compound  system  theory  remark  result
reaction H2* → 2 H* on Si-terminated CoSi2(111) precovered with 13.5 Si per nm²  A = 1.12 nm²  rev-vdW-DF2  not checked against measurements  reaction energy (each species adsorbed separately) -0.72 eV
the reaction ZrCl4* → ZrCl3* + Cl* on Si-terminated ZrSi2(021) (axes c < a < b)  -  rev-vdW-DF2  this method puts whole depositions too far uphill  reaction energy (each species adsorbed separately) -0.67 eV
Mo(110) at a terrace loading of 3.6 F/nm²  etch step *MoOF2 + *F → MoOF3(g) (the Mo is an adatom, and takes F from the terrace), cell area 1.12 nm²  RPBE//r2SCAN+rVV10  not checked against measurements  reaction energy (to the adsorbed product in its lowest form found) 0.10 eV
amorphous SiO2 surface bearing 4.1 OH groups per nm²  reaction O-H* + RuO4 → O-RuO3(OH)* at a full inhibitor layer of butylphosphonic acid (bound by BuPO3H2 + OH* → PC4H10O3* + H2O; 3.4 per nm²), less one molecule per cell,, supercell area of 1.45 nm²  rev-vdW-DF2//r2SCAN+rVV10  not checked against measurements; one patch of a glass that a learned potential made; the slab has a lower form  reaction energy (from the separated reactants to the adsorbed products) 0.77 eV
amorphous Si40O40N18C10H14 cell representing SiOCN with 11 at.% H  reaction Si-N + H2 → Si-H + H-N of one molecule with one Si-N bond, for cleavage of one 1.73 Å bond selected for low transition-state energy, the Si under attack bound to 2 O, 1 N and 1 C, the leaving N to 3 Si at 107° and 135° from the bond  r2SCAN on r2SCAN+rVV10 geometries  the same calculation in r2SCAN+rVV10 missed its lab check on reaction energies; the glass is a bond-switching model; the attacked bond doesn't fully break  reaction energy (from the free gas and the empty glass, negative if favourable) 1.57 eV
reaction Ta(N(CH3)2)3(NH2)* → Ta(N(CH3)2)3(NH)* + H* on N-terminated ε-TaN(10-11)  -  optB88-vdW//rev-vdW-DF2  this method puts whole depositions too far uphill  reaction energy (each species adsorbed separately) -1.28 eV
the reaction AlH(N(CH3)3)* → Al(N(CH3)3)* + H* on Al/Ir-terminated IrAl(110)  -  r2SCAN+rVV10//rev-vdW-DF2  this method puts whole depositions too far uphill; a bond is so stretched that an adsorbate may be little more than its pieces  reaction energy (each species adsorbed separately) -0.31 eV
fluorosilicate glass (SiOF) with 7% F (modelled as Si36F8O68)  reaction Si-O + NH3 → Si-NH2 + H-O of one molecule with one Si-O bond, at one 1.62 Å bond picked as typical, with the attacked Si bonded to 4 O, and the leaving O to 2 Si at an angle of 141° to the bond  r2SCAN+rVV10  this method missed its lab check on reaction energies; the glass is a bond-switching model  reaction energy (from the free gas and the empty glass, negative if favourable) 0.71 eV
the reaction C2H6* → 2 CH3* on Rh(111)  -  r2SCAN+rVV10//rev-vdW-DF2  not checked against measurements; the slab's lower magnetic state isn't used  reaction energy (each species adsorbed separately) 0.02 eV
cyclo[CH(O)CHCHCHCHCHCHCH]_ads → cyclo[C(O)CHCHCHCHCHCHCH]_ads + H_ads at the copper (111) surface  -  RPBE//rev-vdW-DF2  not checked against measurements  reaction energy (each species adsorbed separately) -0.48 eV
the reaction CH3CCH2* → CH2CCH2* + H* on Al-terminated θ-CuAl2(001)  -  optB88-vdW//rev-vdW-DF2  not checked against measurements  reaction energy (each species adsorbed separately) 0.45 eV
dissociation of adsorbed CHCH(O)CHC into adsorbed CCHCH(C)O and H on Ru(0001)  -  rev-vdW-DF2  not checked against measurements  reaction energy (each species adsorbed separately) -0.27 eV